Computed values

LaYO3 (001) (space group C2)
functional: r²SCAN
surface energy: 1.01 J m⁻²